Simulation summary

We ran finite-field PBEsol on those unreacted O-H bonds that were held in place (2 per cell) around the step O-H* + Si(nPr)(OMe)3 → O-Si(OMe)3* + C3H8 on a-SiO2 (4.1 OH/nm²) (slab model with a cell area of 1.5 nm²) (remark: not checked against measurements; one small patch, and a learned potential made the glass; each bond is taken as a local mode) and found that its total IR int. of their str. modes (before step, out-of-plane E-field) is 22 km/mol. When those unreacted O-H bonds that were held in place (2 per cell) around the step O-H* + HfCl4 → O-HfCl3* + HCl on (10-10) face of AlN whose topmost Al atoms each carry one OH and whose topmost N atoms each carry one H (slab model with a cell area of 0.9 nm²) is calculated with finite-field PBEsol (remark: not checked against measurements; the product may have lower forms; each bond is taken as a local mode), the ΣI_IR of their stretches (after the step, E ∥ surface normal) is 26 km/mol.